{"formula": "Cu in the symmetric tilt Σ3(111)/[11̄0] GB of fcc Al", "case": "substituting for Al in the grain-boundary plane, one solute per 0.83 nm² of GB area", "xc": "r2SCAN", "remark": "this method missed its lab check", "solute segregation energy, referenced to a substitutional site in bulk Al (negative values favour segregation) [eV]": 0.01}